First-principles data

Calculations on Fe2 Mn1 Y2 (Pmmn, no. 59) with DFT-r2SCAN yield a plasma frequency of 1.69 eV, a rms Fermi velocity of 1.75 ×10⁵ m/s, a resistivity times mean free path of 35.7 ×10⁻¹⁶ Ω m², a lowest plasma frequency of 1.22 eV, a highest plasma frequency of 2.34 eV and a resistivity times mean free path along best axis of 22.6 ×10⁻¹⁶ Ω m².